Calculated properties

1. tetragonal Ti₂MnIn in P4/mmm, no. 123, (110) surface, 8.5 Å thick film: r²SCAN-L density of states within about 0.2 eV of the Fermi level 0.714 states/eV per atom
2. orthorhombic La₃Mn₂N₅ in Immm, no. 71, (100) surface, 5.4 Å thick film: LDA (remark: not the ground state) density of states within about 0.2 eV of the Fermi level 0.501 states/eV per atom, spin polarisation near the Fermi level 29.18 %, largest spin moment on one atom 2.591 μB
3. BaCaIrGa in R3m, (11-20) surface, 8.6 Å film: LDA density of states within about 0.2 eV of the Fermi level 0.623 states/eV per atom
4. tetragonal Mg₄RhNi in P4/mmm, no. 123, (110) surface, 4.4 Å thick film: r2SCAN density of states within about 0.2 eV of the Fermi level 0.611 states/eV per atom